DFT-r2SCAN run on tetragonal TcZr2H6 (I4/mmm, tetragonal) finished: minimum plasma frequency over all directions = 2.64 eV, ωp (maximum over directions) = 3.83 eV, rms Fermi velocity = 3.96 10⁵ m/s, ρλ figure of merit = 18.9 10⁻¹⁶ Ω m², product of bulk resistivity and mean free path along the most favourable axis = 16.7 10⁻¹⁶ Ω m², resistivity–mean free path product along the least favorable axis = 25.7 10⁻¹⁶ Ω m²
DFT-r2SCAN run on cubic IrLaSi (P213, cubic) finished: minimum plasma frequency over all directions = 2.52 eV, ωp (maximum over directions) = 2.52 eV, rms Fermi velocity = 4.23 10⁵ m/s, ρλ figure of merit = 33.8 10⁻¹⁶ Ω m², product of bulk resistivity and mean free path along the most favourable axis = 33.8 10⁻¹⁶ Ω m², resistivity–mean free path product along the least favorable axis = 33.8 10⁻¹⁶ Ω m²
DFT-r2SCAN run on rhombohedral GaAuZn2O4 (R3m, rhombohedral) finished: minimum plasma frequency over all directions = 0.55 eV, ωp (maximum over directions) = 2.38 eV, rms Fermi velocity = 2.52 10⁵ m/s, ρλ figure of merit = 44.5 10⁻¹⁶ Ω m², product of bulk resistivity and mean free path along the most favourable axis = 30.2 10⁻¹⁶ Ω m², resistivity–mean free path product along the least favorable axis = 860.2 10⁻¹⁶ Ω m²